First-principles data

MgK$_{2}$Sb (P4/nmm, No. 129)
functional: r²SCAN
minimum plasma frequency over all directions: 0.51 eV
ω$_{p}$ (maximum over directions): 2.67 eV
unscreened plasma frequency along a: 2.67 eV
ħω_p,b: 2.67 eV
Drude plasma frequency for E ∥ c: 0.51 eV
rms group velocity of electrons at the Fermi energy: 5.50 10⁵ m/s

CsAu4Ga4 (I4/m)
functional: r²SCAN
minimum plasma frequency over all directions: 3.22 eV
ω$_{p}$ (maximum over directions): 4.11 eV
rms group velocity of electrons at the Fermi energy: 7.40 10⁵ m/s
product of bulk resistivity and electron mean free path: 30.8 10⁻¹⁶ Ω m²
ρ$_{0λ}$ along the optimal transport axis: 25.4 10⁻¹⁶ Ω m²
resistivity × electron MFP, worst axis: 34.5 10⁻¹⁶ Ω m²

CuNi$_{2}$Ba$_{2}$ (P$\bar{3}$m1, No. 164)
functional: r²SCAN
minimum plasma frequency over all directions: 2.44 eV
ω$_{p}$ (maximum over directions): 3.28 eV
unscreened plasma frequency along a: 3.28 eV
ħω_p,b: 3.28 eV
Drude plasma frequency for E ∥ c: 2.44 eV
rms group velocity of electrons at the Fermi energy: 4.14 10⁵ m/s

Y$_{2}$LiO$_{3}$ (Immm, No. 71)
functional: r²SCAN
minimum plasma frequency over all directions: 0.49 eV
ω$_{p}$ (maximum over directions): 4.48 eV
unscreened plasma frequency along a: 4.48 eV
ħω_p,b: 4.28 eV
Drude plasma frequency for E ∥ c: 0.49 eV
rms group velocity of electrons at the Fermi energy: 5.68 10⁵ m/s